Calculations on PdZn3N in Pm-3m with SevenNet-l3i5 (machine-learned potential) yield a formation energy of -0.07 eV/atom.
With PBEsol, we obtain for Mo3Ag in Immm a formation energy of 0.43 eV/atom.
With LDA, we obtain for PbHgS2 in P3m1 a formation energy of -0.31 eV/atom.
Calculations on ScAgTe2 in R3m with HSE06 yield a formation energy of -0.99 eV/atom.
Calculations on ZnZr2N in R-3m with LDA yield a formation energy of -1.20 eV/atom.
Experiment gives CaTiO3 (Pnma) a formation enthalpy of -1660.6 kJ/mol (298 K). Calculations on CaTiO3 in R-3 with RPA@r2SCAN yield a formation energy of -3.32 eV/atom.
With r2SCAN, we obtain for Pd3CuGa2 in P4/mmm a formation energy of -0.48 eV/atom.
With SevenNet-l3i5 (machine-learned potential), we obtain for TaW2Ru in C2/m a formation energy of -0.10 eV/atom.